{"formula": "dissociation of adsorbed hfac into CF3C(O)CC(CF3)O* and H* on Rh(100)", "case": "hfac: hexafluoroacetylacetonate", "xc": "rev-vdW-DF2", "stretched C-H bond length in the TS geometry (bond breaking) [Å]": 1.44, "ν‡ (magnitude of the imaginary frequency, fixed slab) [cm^-1]": 822, "q_ads(TS), net Bader charge [e]": -1.12, "ZPE correction to Ea,fwd [eV]": -0.16}